Computed values

| Compound | Symmetry | Theory | Remark | Formation energy per atom [eV atom⁻¹] |
|---|---|---|---|---|
| B6As5Sb | Pm | DFT (LDA) | doubtful: it includes the strain energy of another functional's geometry | 0.08 |
| Mn12Si5 | R32 | DFT-PBEsol | - | -0.31 |
| MgNi2Ga | Fm-3m | RPA@r2SCAN | - | -0.33 |
| Mo2SnC | R3m | DFT (r2SCAN) | - | 0.04 |